With r2SCAN+rVV10, we obtain for C10H6Br2Cl2CuI2N2 (C2/c) an E_VBM − E_VBM(opposite spin) of 0.02 eV and an E_CBM(opposite spin) − E_CBM of 2.11 eV.
Calculations on BaMn3(P2O7)2 (P21/c) with r2SCAN+U yield an E_VBM − E_VBM(opposite spin) of 0.25 eV and an E_CBM(opposite spin) − E_CBM of 0.21 eV.
Calculations on KRhIO6 (P312) with r²SCAN yield an E_VBM − E_VBM(opposite spin) of 0.22 eV and an E_CBM(opposite spin) − E_CBM of 1.80 eV.
With r2SCAN+rVV10, we obtain for C8H20F6N4O6PRh2 (P-1) an E_VBM − E_VBM(opposite spin) of 0.01 eV and an E_CBM(opposite spin) − E_CBM of 1.88 eV.
Calculations on Cu2ZnO4 (Fd-3m) with r²SCAN yield an E_VBM − E_VBM(opposite spin) of 0.36 eV and an E_CBM(opposite spin) − E_CBM of 3.38 eV.
Calculations on Tl3CuBr9 (Cc) with r2SCAN+U+rVV10 yield an E_VBM − E_VBM(opposite spin) of 0.03 eV and an E_CBM(opposite spin) − E_CBM of 0.64 eV.
With r²SCAN, we obtain for CsTcH2F8 (P-1) an E_VBM − E_VBM(opposite spin) of 2.45 eV and an E_CBM(opposite spin) − E_CBM of 0.88 eV.
With r2SCAN+U, we obtain for V2O3(OH) (Pm) an E_VBM − E_VBM(opposite spin) of 2.00 eV and an E_CBM(opposite spin) − E_CBM of 1.19 eV.
Calculations on NiMn2O4 (Imma) with r2SCAN+U yield an E_VBM − E_VBM(opposite spin) of 0.17 eV and an E_CBM(opposite spin) − E_CBM of 1.31 eV.
Calculations on TlTiSnCl6 (C2/c) with r2SCAN+U+rVV10 yield an E_VBM − E_VBM(opposite spin) of 0.76 eV and an E_CBM(opposite spin) − E_CBM of 0.61 eV.
Calculations on Sr2NiF7 (P21/c) with r2SCAN+U yield an E_VBM − E_VBM(opposite spin) of 0.58 eV and an E_CBM(opposite spin) − E_CBM of 1.48 eV.
Calculations on C14H14Cl2CoN4 (P21) with r2SCAN+rVV10 yield an E_VBM − E_VBM(opposite spin) of 0.81 eV and an E_CBM(opposite spin) − E_CBM of 1.44 eV.
With r2SCAN+rVV10, we obtain for Rb2AcUS4 (P2/m) an E_VBM − E_VBM(opposite spin) of 2.73 eV and an E_CBM(opposite spin) − E_CBM of 0.25 eV.
Calculations on Li4MnSi2O7 (Cc) with r2SCAN+U yield an E_VBM − E_VBM(opposite spin) of 0.91 eV and an E_CBM(opposite spin) − E_CBM of 0.49 eV.
With r2SCAN+rVV10, we obtain for Ba2CeInSe5 (Cmc21) an E_VBM − E_VBM(opposite spin) of 1.37 eV and an E_CBM(opposite spin) − E_CBM of 0.02 eV.
Calculations on LaAgCu2F8 (I-4) with r2SCAN+U yield an E_VBM − E_VBM(opposite spin) of 0.02 eV and an E_CBM(opposite spin) − E_CBM of 1.74 eV.
With r2SCAN+U, we obtain for ZnNi2O4 (Cm) an E_VBM − E_VBM(opposite spin) of 0.43 eV and an E_CBM(opposite spin) − E_CBM of 0.40 eV.
Calculations on CeAgMnF6 (P-31c) with r2SCAN+U yield an E_VBM − E_VBM(opposite spin) of 1.67 eV and an E_CBM(opposite spin) − E_CBM of 0.26 eV.
With r2SCAN+U, we obtain for Na2PuBr2Cl4 (C2/m) an E_VBM − E_VBM(opposite spin) of 0.16 eV and an E_CBM(opposite spin) − E_CBM of 1.09 eV.
With r²SCAN, we obtain for Na4(O2)F5 (C2/m) an E_VBM − E_VBM(opposite spin) of 0.54 eV and an E_CBM(opposite spin) − E_CBM of 0.62 eV.
Calculations on Ba4ScU3O12 (C2/m) with r2SCAN+U yield an E_VBM − E_VBM(opposite spin) of 2.78 eV and an E_CBM(opposite spin) − E_CBM of 0.20 eV.
Calculations on Ca3Mn2WO9 (P21/c) with r2SCAN+U yield an E_VBM − E_VBM(opposite spin) of 1.65 eV and an E_CBM(opposite spin) − E_CBM of 1.68 eV.
With r2SCAN+U+rVV10, we obtain for FeF6 (C2/c) an E_VBM − E_VBM(opposite spin) of 0.01 eV and an E_CBM(opposite spin) − E_CBM of 1.15 eV.
With r²SCAN, we obtain for CaCeReH6 (F-43m) an E_VBM − E_VBM(opposite spin) of 0.95 eV and an E_CBM(opposite spin) − E_CBM of 0.29 eV.
Calculations on Sr2MgRhO5 (Cmc21) with r²SCAN yield an E_VBM − E_VBM(opposite spin) of 0.11 eV and an E_CBM(opposite spin) − E_CBM of 1.20 eV.
Calculations on C16H14CuI2N2O5 (P-1) with r2SCAN+rVV10 yield an E_VBM − E_VBM(opposite spin) of 0.00 eV and an E_CBM(opposite spin) − E_CBM of 0.58 eV.
Calculations on Na3Co(CO3)2Cl (Fd-3) with r2SCAN+U yield an E_VBM − E_VBM(opposite spin) of 0.18 eV and an E_CBM(opposite spin) − E_CBM of 0.94 eV.
Calculations on C12H28Cl2CuN4O10 (P-1) with r2SCAN+rVV10 yield an E_VBM − E_VBM(opposite spin) of 0.91 eV and an E_CBM(opposite spin) − E_CBM of 2.83 eV.
With r²SCAN, we obtain for Li3CeBi2S6 (C2/m) an E_VBM − E_VBM(opposite spin) of 1.28 eV and an E_CBM(opposite spin) − E_CBM of 0.22 eV.
Calculations on EuBO3 (P-1) with r²SCAN yield an E_VBM − E_VBM(opposite spin) of 0.58 eV and an E_CBM(opposite spin) − E_CBM of 4.00 eV.
With r2SCAN+U, we obtain for Mg7FeSi4O16 (P-1) an E_VBM − E_VBM(opposite spin) of 0.84 eV and an E_CBM(opposite spin) − E_CBM of 0.25 eV.
Calculations on Fr2Fe2Cl7 (Cm) with r2SCAN+U+rVV10 yield an E_VBM − E_VBM(opposite spin) of 0.65 eV and an E_CBM(opposite spin) − E_CBM of 2.60 eV.